DFT results

Within transition-state theory on r2SCAN+rVV10 (no better than guessing on published processes), the initial uptake of TiI4 with no inhibitor on TiN(100) (bare) vs. a-Si3N4 (NH2: 4.3 nm⁻², NH: 4.3 nm⁻²) (precursor partial pressure 10 Pa) (remark: this method missed its lab check on sticking probabilities; first steps on ideal surfaces, not a film's selectivity; one patch of a glass that a learned potential made; the slab has a lower form; this approach missed its lab check on selectivity; uptake on TiN(100) may be too high) is found to have a decimal log of the ratio of uptake rates on TiN(100) and on Si3N4 at 250 °C of 0.2, a decimal log of the ratio of uptake rates on TiN(100) and on Si3N4 at 400 °C of 1.2 and a decimal log of the ratio of uptake rates on TiN(100) and on Si3N4 at 550 °C of 2.1.